Calculated properties

GaPSSe3 in #1 | DFT-HSE06 | formation energy -0.39 eV per atom
Ba2BiSbO6 in R-3 | SevenNet-0 (machine-learned potential) | formation energy -2.09 eV per atom
NbPd2Al3 in #123 | DFT-PBEsol | formation energy -0.70 eV per atom
Cu5In in C2/m | rev-vdW-DF2 (remark: doubtful: it includes the strain energy of another functional's geometry) | formation energy 0.05 eV per atom
Zn2AgInTe4 in #121 | DFT-r2SCAN | formation energy -0.46 eV per atom
MgZn2CdS3Se in Cm | DFT-r2SCAN | formation energy -1.06 eV per atom
ZrRhCuSn in F-43m | rMS-RPBEl (remark: doubtful: it includes the strain energy of another functional's geometry) | formation energy -0.60 eV per atom
FeSi-type CrSi | RPA@r2SCAN | formation energy -0.24 eV per atom; vs measured: formation enthalpy = -53.3 kJ/mol (298 K, Knudsen effusion mass spectrometry)
ordered Sn0.5Ge0.5SSe in #5 | PET-OMAD-S (machine-learned potential) (remark: doubtful: it relaxed to a cell whose proportions differ from the given one's by over 8%) | formation energy -0.14 eV per atom
In4PAsSb2 in R3m | DFT-r2SCAN | formation energy -0.27 eV per atom
TaZr4Zn3 in P4/mmm | DFT-r2SCAN | formation energy -0.20 eV per atom
In2Ga3AlSb6 in Pmm2 | optB88-vdW (remark: doubtful: it includes the strain energy of another functional's geometry) | formation energy -0.14 eV per atom
KTlInNbTe4 in #23 | DFT (LDA) (remark: doubtful: it includes the strain energy of another functional's geometry) | formation energy -0.33 eV per atom
HfZrMoCu in #99 | SevenNet-0 (machine-learned potential) (remark: doubtful: it relaxed to a cell whose proportions differ from the given one's by over 8%) | formation energy -0.19 eV per atom
Ag10InSn in #12 | PET-OMAD-S (machine-learned potential) | formation energy -0.03 eV per atom
Mg2NbO3 in #12 | DFT-r2SCAN | formation energy -2.33 eV per atom
LaYSbC2 in #107 | DFT (LDA) (remark: doubtful: it includes the strain energy of another functional's geometry) | formation energy 0.36 eV per atom
GaAsS4 in #82 | DFT-PBEsol | formation energy -0.27 eV per atom
V2CrCo6Al3 in Immm | r2SCAN+rVV10 | formation energy -0.39 eV per atom
La2RuC in #71 | optB88-vdW | formation energy -0.21 eV per atom
Ba3BPO3 in #194 | DFT (LDA) (remark: doubtful: it includes the strain energy of another functional's geometry) | formation energy -2.46 eV per atom
Sc5C in R-3m | DFT-r2SCAN | formation energy -0.28 eV per atom
Hf3Rh in #225 | MS2 | formation energy -0.20 eV per atom
Zr3Ti3Ge2P in P-62m | DFT-PBEsol | formation energy -1.02 eV per atom